Simulation summary

Ru-Rh-Ni compound Ru$_2$Rh$_4$Ni$_5$ (P$\bar{1}$, no. 2)
functional: r2SCAN
density of states within about 0.4 eV of the Fermi energy: 1.387 states/eV per atom

Al$_4$Ir$_4$Mn$_2$NiPtTi$_4$ (I$\bar{4}$2m, no. 121), constrained to the Hf$_4$Mn$_2$Ir$_4$NiPtAl$_4$ lattice
functional: AM05
density of states within about 0.4 eV of the Fermi energy: 0.473 states/eV per atom

Zr4Si4Te2SeS (Aem2)
functional: TASK
density of states within about 0.4 eV of the Fermi energy: 0.152 states/eV per atom

molybdenum disulfide (MoS$_2$) (Pa$\bar{3}$, no. 205), under 2 GPa pressure
functional: WC
density of states within about 0.4 eV of the Fermi energy: 0.632 states/eV per atom
largest local spin magnetic moment μ$_{spin}$: 1.241 Bohr magnetons

Mo$_3$NbS$_7$Se (P3m1, no. 156)
functional: rVV10
density of states within about 0.4 eV of the Fermi energy: 0.219 states/eV per atom

CoPt2Ni3Si6 (P4mm), -0.5% uniaxial strain along [110]
functional: LAK
density of states within about 0.4 eV of the Fermi energy: 0.229 states/eV per atom

Pd$_2$AlGe (palladium aluminum germanide) (P2$_1$/c, no. 14)
functional: r²SCAN+SOC
density of states within about 0.4 eV of the Fermi energy: 0.250 states/eV per atom

V-Cr-Os-Ru compound V$_6$CrOsRu$_4$ (Immm, no. 71)
functional: HSE06
density of states within about 0.4 eV of the Fermi energy: 0.808 states/eV per atom

ordered Mo$_{0.25}$W$_{0.75}$Te$_2$ (Cm, no. 8)
functional: HSE12s
density of states within about 0.4 eV of the Fermi energy: 0.165 states/eV per atom

ordered SnSe$_{1.5}$Te$_{0.5}$ (P$\bar{6}$m2, no. 187), constrained to the Ti$_2$Se$_3$Te lattice
functional: r²SCAN+rVV10
density of states within about 0.4 eV of the Fermi energy: 0.411 states/eV per atom

Ta-Pt compound TaPt$_3$ (Pmmn, no. 59), constrained to the TaAu$_3$ lattice
functional: HSE06
density of states within about 0.4 eV of the Fermi energy: 0.445 states/eV per atom
Voigt–Reuss–Hill shear modulus: 53.18 GPa
Young's modulus E in the Hill approximation: 142.5 GPa
VRH Poisson's ratio: 0.340
speed of sound (longitudinal, polycrystalline): 3.442 km s⁻¹
transverse elastic wave velocity in the polycrystal: 1.694 km s⁻¹

Ba-Eu-Cu-Al compound BaEu$_2$Cu$_6$Al$_3$ (C2/m, no. 12)
functional: PBEsol+SOC
density of states within about 0.4 eV of the Fermi energy: 1.254 states/eV per atom
largest local spin magnetic moment μ$_{spin}$: 6.505 Bohr magnetons
maximum absolute local orbital moment: 0.428 Bohr magnetons

Sc$_2$Ni$_2$Ge$_3$ (scandium nickel germanide) (Cmcm, no. 63), -1% (001) biaxial strain
functional: HSE06
density of states within about 0.4 eV of the Fermi energy: 0.333 states/eV per atom

GaB5N3Sb3 (Cm)
functional: PBEsol
density of states within about 0.4 eV of the Fermi energy: 0.163 states/eV per atom

ordered Zr$_{0.5}$Ti$_{2.5}$O$_4$ (Cmmm, no. 65)
functional: OFR2
density of states within about 0.4 eV of the Fermi energy: 0.387 states/eV per atom

AmAs (americium arsenide) (R$\bar{3}$m, no. 166)
functional: r2SCAN
remark: not the ground state
density of states within about 0.4 eV of the Fermi energy: 1.668 states/eV per atom
largest local spin magnetic moment μ$_{spin}$: 6.171 Bohr magnetons

O$_2$P$_3$Se$_3$ (I4/mmm, no. 139)
functional: r²SCAN+D3(BJ)
density of states within about 0.4 eV of the Fermi energy: 0.137 states/eV per atom

CoPdB$_2$ (cobalt palladium boride) (P2$_1$/c, no. 14), ε = +2% along [010], all other strain components zero
functional: PBEsol
density of states within about 0.4 eV of the Fermi energy: 0.488 states/eV per atom
strain energy: 4.404 meV/atom
stress along the uniaxial loading direction (positive for tension): 7.603 GPa

In$_2$Au$_4$BiSb (indium gold bismuth antimonide) (Amm2, no. 38), -0.8% [010] uniaxial strain
functional: vdW-DF
density of states within about 0.4 eV of the Fermi energy: 0.383 states/eV per atom

CrNi2Ga (Pm-3m)
functional: PBEsol
remark: not the ground state
density of states within about 0.4 eV of the Fermi energy: 0.932 states/eV per atom
DOS spin polarization near E$_F$: 13.61 %
largest local spin magnetic moment μ$_{spin}$: 2.266 Bohr magnetons

Ta-W-Al compound Ta$_3$W$_2$Al$_6$ (Cmmm, no. 65)
functional: optB88-vdW
density of states within about 0.4 eV of the Fermi energy: 0.484 states/eV per atom

Sr-Ca-Pt-Ga compound SrCaPt$_6$Ga$_4$ (P6/mmm, no. 191)
functional: WC
remark: doubtful
density of states within about 0.4 eV of the Fermi energy: 0.241 states/eV per atom

Ba$_3$SrTi$_4$O$_{10}$ (barium strontium titanium oxide) (I4/mmm, no. 139)
functional: r²SCAN+SOC
density of states within about 0.4 eV of the Fermi energy: 0.308 states/eV per atom
largest local spin magnetic moment μ$_{spin}$: 0.237 Bohr magnetons
maximum absolute local orbital moment: 0.005 Bohr magnetons

Mg3CdHf4Co6 (Pm)
functional: r2SCAN
density of states within about 0.4 eV of the Fermi energy: 0.770 states/eV per atom